Simulation summary

* WMoP2I2 (space group No. 26): r2SCAN+D3(BJ) volume 22.5 Å³/atom
* InGaAl2As2Sb2 (space group Pm), +2.4% biaxial strain in the (001) plane: DFT (PBE) volume 29.4 Å³/atom